Simulation summary

We ran PBE on ZrTi$_3$Si$_4$ [Pm, monoclinic] (+0.75% shear strain between [001] and [010]) and found that its DOS within ~0.2 eV of E$_F$ is 0.314 states/eV per atom, its strain energy E$_s$ is 0.342 meV/atom and its shear stress τ is 1.074 GPa.